Computed values

formula; symmetry; case; method; remark; result
ordered In₀.₄Al₀.₆As₀.₄Sb₀.₆; R3m; under biaxial strain of -4.5% in the (0001) plane, other dimensions fixed; SevenNet-0 (machine-learned potential); without LO-TO splitting; highest phonon wavenumber at q = 0 (without LO–TO splitting) 342 cm^-1
SnFBr; C2/m; -; r2SCAN+rVV10; without LO-TO splitting; highest phonon wavenumber at q = 0 (without LO–TO splitting) 323 cm^-1
Mn2FeGa; F-43m; -1% biaxial strain in the (001) plane; r2SCAN meta-GGA; without LO-TO splitting; highest phonon wavenumber at q = 0 (without LO–TO splitting) 284 cm^-1
TiSi3C4; P-4m2; -; SevenNet-0 (machine-learned potential); without LO-TO splitting; highest phonon wavenumber at q = 0 (without LO–TO splitting) 814 cm^-1
LiI; P3̄m1; +0.5% axial strain in the [11̄00] direction; rev-vdW-DF2; -; "strain energy per atom 0.032 meV per atom; axial stress under uniaxial loading (tensile positive) 0.064 GPa"
Sc₂ZnSb; Amm2; -; r2SCAN meta-GGA; -; volume per atom 21.5 Å³/atom
MgBe₂F₆; P3̄1m; -; DFT (PBEsol); -; "lowest zone-center optical phonon frequency (negative if imaginary) 184.4 cm^-1; direction-averaged optical dielectric constant 2.216; mean long-wavelength refractive index 1.489; birefringence Δn (n_e − n_o) -0.018"
Sn₂NiF₆; P3̄; -; LDA+U; -; net spin moment 0.22 μB/atom